Computed values

At the hybrid DFT (HSE06) level, In4GaScSb6 (space group No. 25) shows a theoretical energy gap of 0.77 eV.
At the DFT (r2SCAN) level, Pu4BiN3 (space group No. 221) shows a net spin moment of 2.50 μ_B/atom.
At the HSE06+D3(BJ) level, C30H36Br2N2O4 (space group P-1) (at 1.5 GPa) shows a theoretical energy gap of 2.00 eV.
At the mTASK level, ordered Sr0.5Ca0.5RuO3 (space group No. 123) shows a net spin moment of 0.43 μ_B/atom.
According to DFT (r2SCAN), TaRhNi2 (space group No. 123) has a DOS within ~0.2 eV of EF of 0.241 states/eV per atom, a mean carrier speed at the Fermi energy of 3.170 10⁵ m/s, a VRH shear modulus G of 125.4 GPa, an isotropic Young's modulus in the Voigt–Reuss–Hill (VRH) scheme of 323.2 GPa, an elastic constant C11 of 388.6 GPa and an elastic constant C12 of 210.8 GPa.
According to MACE-MPA-0 (machine-learned potential), Zr3Ni3Al2Ga (space group No. 38) has a bulk modulus B of 135 GPa.
At the DFT (r2SCAN) level, Gd3Cd7 (space group No. 65) (remark: without LO-TO splitting) shows an ω_max(Γ) of 145 cm-1.
At the HISS level, La3Cu2Sn4 (space group No. 12) shows a DOS within ~0.2 eV of EF of 0.307 states/eV per atom.
According to DD-PBE0, Al5GaN5As (space group No. 1) has a theoretical lowest direct bandgap of 2.230 eV.
According to DFT (r2SCAN), Zn4InAlO7 (space group P63/mmc) (-0.8% uniaxial strain along [1-100]) has a unit cell dimension a of 3.234 Å, a cell length c of 32.88 Å, a crystal density of 5.715 g/cm^3, an average nearest-neighbor distance of 1.954 Å, a d_min(Zn–first shell) of 1.961 Å and a distance from zinc to the furthest atom in its first coordination sphere of 1.984 Å. In experiments on unstrained Zn4InAlO7 ((1,4)-type, P63/mmc), a = 3.277, c = 32.72 Å.
At the SCAN level, lutetium monotelluride (LuTe) (space group No. 194) (remark: doubtful) shows a DOS within ~0.2 eV of EF of 0.372 states/eV per atom.
According to PBE0, ZnHg4Se2Te3 (space group Cm) has a theoretical lowest direct bandgap of 0.526 eV.
According to DFT (r2SCAN), Pd6CoAl2 (space group No. 69) ((001)-plane biaxial strain: -1%) (remark: doubtful: the cells may be in different spin or electronic states, so their differences needn't come from the stated change) has a net spin moment of 0.27 μ_B/atom.
According to DFT (r2SCAN), Mg3GaSn4 (space group Pmmm) (-1% biaxial strain in the (001) plane) has a DOS within ~0.2 eV of EF of 0.405 states/eV per atom.
At the DFT (r2SCAN) level, SrCa2YTe4 (space group No. 10) shows a DOS within ~0.2 eV of EF of 0.304 states/eV per atom, a VRH shear modulus G of 27.32 GPa, an isotropic Young's modulus in the Voigt–Reuss–Hill (VRH) scheme of 67.89 GPa, a ν (Hill average) of 0.242, a longitudinal wave velocity of the polycrystalline aggregate of 4.052 km s⁻¹ and a transverse elastic wave velocity in the polycrystal of 2.363 km s⁻¹.
According to HISS, Ag2Au6GeSb (space group No. 5) has a DOS within ~0.2 eV of EF of 0.201 states/eV per atom.